{"compound": "GeSi6C", "space_group": "R3m", "system": "(11-20) surface, 3.7 Å film", "method": "HSE06 hybrid DFT", "electron affinity [eV]": 4.31}
{"compound": "CaTiF6", "system": "(001) film, about 8 Å thick, with H for the outermost F", "method": "HSE06 hybrid DFT", "electron affinity [eV]": 3.39}
{"compound": "monoclinic TiGeO4 (001)", "space_group": "P2_1/c, monoclinic", "system": "9.8 Å thin film", "method": "r2SCAN meta-GGA", "electron affinity [eV]": 4.70}
{"compound": "rhombohedral SnGeSeTe (11-20)", "space_group": "R3m, rhombohedral", "system": "6.3 Å thin film", "method": "WC", "electron affinity [eV]": 4.25}
{"compound": "monoclinic Ca2MnBr6", "space_group": "C2/m, monoclinic", "system": "nanosheet, 2L", "method": "SCAN", "electron affinity [eV]": 3.78}
{"compound": "cubic BaSiF6 (110)", "space_group": "Fm-3m, cubic", "system": "9.0 Å thin film", "method": "HSE06 hybrid DFT", "electron affinity [eV]": 2.08}
{"compound": "monoclinic Hf3N4 (001)", "space_group": "C2/m, monoclinic", "system": "5.4 Å thin film", "method": "r2SCAN meta-GGA", "electron affinity [eV]": 2.94}
{"compound": "rhombohedral TiS2", "space_group": "R3m, rhombohedral", "system": "nanosheet, 1 layer thick", "method": "r²SCAN+D3(BJ)", "electron affinity [eV]": 6.03}
{"compound": "SnAt2", "space_group": "P63mc", "system": "sheet, 2 layers", "method": "DFT-LDA", "electron affinity [eV]": 4.34}
{"compound": "PbS2", "system": "(010)-oriented film, thickness ≈ 10 Å, Sn substituted for the outermost Pb", "method": "HSE06 hybrid DFT", "electron affinity [eV]": 3.70}
{"compound": "orthorhombic Zn3S2Te (010)", "space_group": "Imm2, orthorhombic", "system": "11.9 Å thin film", "method": "MS1", "electron affinity [eV]": 3.49}
{"compound": "ZrTiS2Se2", "system": "sheet", "method": "HSE03", "electron affinity [eV]": 5.30}
{"compound": "Ba2MgAs2", "space_group": "Cmc21", "system": "(100) surface, 9.1 Å film", "method": "r2SCAN meta-GGA", "electron affinity [eV]": 2.46}
{"compound": "monoclinic CuSnBiTe3 (010)", "space_group": "P2_1/m, monoclinic", "system": "8.5 Å thin film", "method": "r2SCAN meta-GGA", "electron affinity [eV]": 3.82}
{"compound": "trigonal Hf3S4Se2", "space_group": "P31m, trigonal", "system": "nanosheet, 4L", "method": "DFT-LDA", "electron affinity [eV]": 5.38}
{"compound": "monoclinic Li2CaI4 (110)", "space_group": "C2/m, monoclinic", "system": "13.0 Å thin film", "method": "TASK", "electron affinity [eV]": 1.53}